Simulation summary

Within r2SCAN meta-GGA, rock-salt magnesium selenide (space group Fm-3m, cubic) (biaxial ε_∥ = -1%, (001) plane) is found to have an E_strain of 1.911 meV per atom and a mean in-plane stress (negative in compression) of -1.506 GPa. Within rev-vdW-DF2, CuIn3Sb2Te2 (space group P-4m2, tetragonal) (-1% axial strain in the [100] direction) is found to have an E_strain of 0.162 meV per atom and a uniaxial stress (+ tensile, − compressive) of -0.412 GPa. Within DFT-LDA, rutile GeO2 (space group P42/mnm) (+2% uniaxial strain along [110]) is found to have an E_strain of 4.910 meV per atom and a uniaxial stress (+ tensile, − compressive) of 8.369 GPa. Within PET-OMat-S (machine-learned potential), zinc-blende cadmium sulfide (space group F-43m, cubic) (biaxial ε_∥ = -1%, (110) plane) is found to have an E_strain of 1.382 meV per atom and a mean in-plane stress (negative in compression) of -0.844 GPa. chalcopyrite CdGeAs2 (space group I-42d) (+3% uniaxial strain along [110], other dimensions held) was studied in MACE-MPA-0+D3(BJ) (machine-learned potential), where its E_strain equals 6.831 meV per atom and its uniaxial stress (+ tensile, − compressive) equals 2.792 GPa. Within r2SCAN meta-GGA, MgHgSn2As3P (space group P1, triclinic) (+2.25% biaxial (001) strain at constant perpendicular cell length) is found to have an E_strain of 10.18 meV per atom and a mean in-plane stress (negative in compression) of 2.518 GPa. Within r2SCAN+D3(BJ)-ATM, Cu2ZnI4 (space group I-42m, tetragonal) (uniaxial [100] strain of +2%, laterally clamped) is found to have an E_strain of 1.343 meV per atom and a uniaxial stress (+ tensile, − compressive) of 0.692 GPa. Ge5Si (space group I-4m2, tetragonal) (biaxial ε_∥ = +0.8%, (001) plane) was studied in SOGGA, where its E_strain equals 1.060 meV per atom and its mean in-plane stress (negative in compression) equals 1.062 GPa. ordered Ga0.5Al0.5Sb (space group P3m1, trigonal) (-1% axial strain in the [0001] direction) was studied in r2SCAN meta-GGA, where its E_strain equals 1.029 meV per atom and its uniaxial stress (+ tensile, − compressive) equals -1.113 GPa. fluorite ceria (+1.5% biaxial (111) strain at constant perpendicular cell length) was studied in optPBE-vdW, where its E_strain equals 6.124 meV per atom and its mean in-plane stress (negative in compression) equals 5.141 GPa. anatase TiO2 (space group I41/amd) (+1.5% uniaxial strain along [100], other dimensions held) was studied in Buckingham (force field), where its E_strain equals 3.392 meV per atom and its uniaxial stress (+ tensile, − compressive) equals 6.174 GPa. rhombohedral antimony telluride (-0.8% axial strain in the [1-100] direction) was studied in optB88-vdW, where its E_strain equals 0.328 meV per atom and its uniaxial stress (+ tensile, − compressive) equals -0.389 GPa. GeSc2Te4 (space group R-3m, rhombohedral) (+1.5% biaxial (0001) strain at constant perpendicular cell length) was studied in r2SCAN+rVV10, where its E_strain equals 3.967 meV per atom and its mean in-plane stress (negative in compression) equals 1.408 GPa. Within r2SCAN meta-GGA, ilmenite-type zinc metastannate (space group R-3, rhombohedral) (uniaxial [0001] strain of +3.6%, laterally clamped) is found to have an E_strain of 9.990 meV per atom and a uniaxial stress (+ tensile, − compressive) of 7.583 GPa. Ni2Ge (space group P63/mmc) (+2% biaxial strain in the (0001) plane, other dimensions held) was studied in PET-OMat-S (machine-learned potential), where its E_strain equals 12.88 meV per atom and its mean in-plane stress (negative in compression) equals 8.275 GPa. Within r2SCAN meta-GGA, InGaB2N4 (space group Amm2, orthorhombic) (+2.4% axial strain in the [010] direction) is found to have an E_strain of 4.864 meV per atom and a uniaxial stress (+ tensile, − compressive) of 6.692 GPa.